{"formula": "ZrSnSe₄", "sg": "P2/m", "xc": "rVV10", "mean atomic volume [Å³ per atom]": 27}